DFT results

Crystal; Space group; System; Theory; Result
CSc₂; R3̄m, rhombohedral; neutral C vacancy, Sc-rich limit, 36-atom supercell; SevenNet-l3i5 (machine-learned potential); E_f -0.6 eV
Ca₃MgN; Pm3̄m, cubic; P-for-N substitution, 1 out of 7; PBEsol; N(E) within ~0.4 eV of EF 0.693 states/eV per atom
Mg₄Sr; I4/m, tetragonal; -; PBEsol; lowest zone-centre optic mode frequency (negative when imaginary) 64.40 cm⁻¹
Hf4IrAuSi4; P4/m; -; r2SCAN; formation energy -0.8 eV/atom